Calculated properties

- Mg2SnGeO6 (R3), Sb substituting for Sn, 1 in 4: PBE lattice constant a 5.201 Å, lattice constant c 13.90 Å, mean dopant–neighbour distance over the 6 closest atoms 2.150 Å, volumetric strain based on volume per atom 0.661 %